DFT results

formula, space group, functional, result
tetragonal LaAu2Al4Si, P4/nmm, r2SCAN, R(450 nm) 48 %; R(550 nm) 50 %; R(633 nm) 49 %; R(650 nm) 49 %
trigonal Ca2Al2Se5, P-3m1, r2SCAN+rVV10 shifted to the HSE06 gap, ordinary refractive index at 589 nm 2.41; refractive index nc at 589 nm 2.48